Sn₂Si₃CGe₄ (space group R3m), +3% (0001) biaxial strain by GGA-PBE → lattice parameter along the a axis 4.084 Å, lattice constant c 48.53 Å, crystallographic density D_x 4.436 g/cm3, average nearest-neighbor distance ⟨d_NN⟩ 2.387 Å, minimum first-shell coordination distance d_min of C 2.212 Å, maximum first-shell bond length around carbon 2.436 Å
ordered Ge₀.₉Si₀.₁ (space group R3m), uniaxially strained by +2% along [112̄0], zero transverse strain by GFN1-xTB (tight binding) → strain energy 3.438 meV per atom, σ (uniaxial, tension positive) 2.215 GPa
NiSi2 (space group Fm-3m), +0.75% biaxial strain in the (001) plane by MACE-MPA-0 (machine-learned potential) → lowest ω_opt(Γ) (< 0 if imaginary) 257.1 1/cm
Cs₂AgGaCl₆ (space group P3̄m1), +1.6% axial strain in the [0001] direction by GGA-PBE (remark: doubtful) → m_h* (harmonic average over directions) 4.629 m0
ZrMo₃Fe₃Ge₆ (space group Cmm2) by AM05 (remark: not the ground state) → mean density of states in a window of roughly ±0.4 eV centred on E_F 0.674 states/eV per atom, spin polarization near the Fermi level -24.12 %, largest local magnetic moment (spin contribution) 2.199 μ_B
AlGaF6 (space group R-3) by GGA-PBE (remark: without LO-TO splitting) → ω_max(Γ) 652 1/cm
SrCaCo₂O₄ (space group I4/mmm), -0.75% (110) biaxial strain by GGA-PBE → lattice parameter along the a axis 5.420 Å, lattice constant c 6.789 Å, crystallographic density D_x 5.155 g/cm3, average nearest-neighbor distance ⟨d_NN⟩ 2.071 Å, minimum first-shell coordination distance d_min of Ca 2.550 Å, maximum first-shell bond length around calcium 2.569 Å
HgAl₃ (space group P6̄m2) by PET-MAD-S 1.6 (machine-learned potential) → volume 17.8 Å³/atom
CoFe (space group Pm3̄m), -2% axial strain in the [111] direction by GGA-PBEsol → lattice parameter along the a axis 2.787 Å, crystallographic density D_x 8.806 g/cm3, average nearest-neighbor distance ⟨d_NN⟩ 2.374 Å, minimum first-shell coordination distance d_min of Co 2.374 Å, maximum first-shell bond length around cobalt 2.427 Å, average strain perpendicular to the loading direction 0.452 % [lab value: unstrained CoFe (wairauite, Pm-3m): density = 8.2 g/cm³; unstrained CoFe (B2, Pm-3m): a = 2.85 Å (298 K)]
TaSi (space group P6₃/mmc) by optB88-vdW (remark: without LO-TO splitting) → ω_max(Γ) 452 1/cm
NbW2MoSi8 (space group P2/m) by DFT-LDA (remark: doubtful: it includes the strain energy of another functional's geometry) → formation energy from the elements -0.49 eV atom⁻¹
Sr₂TiRuO₆ (space group I4/m) by GGA-PBEsol → magnetic moment per atom 0.20 μB/atom